Simulation summary

* AgGa5S8 (space group P-42m): the study of doping limits (r2SCAN+rVV10, against HSE06's band edges) p-type pinning energy relative to the VBM 0.39 eV, E_C − E_F at the n-type doping limit 0.74 eV, lesser of the p-type doping limit above E_V and the n-type doping limit below E_C 0.39 eV
* rhombohedral Ba₃H₂Si₂O₆ (space group R3̄m, rhombohedral): r2SCAN+rVV10 computed bandgap energy 4.87 eV